Calculated properties

RbSbS3 (P21, no. 4) / r2SCAN+rVV10 / theoretical band gap: 1.92 eV
C4H14F4N2O2V (P-1, no. 2) / r2SCAN+rVV10 / gap slope with pressure: -40.6 meV/GPa / theoretical gap slope with log volume: 1.15 eV / hydrostatic bulk modulus: 28.4 GPa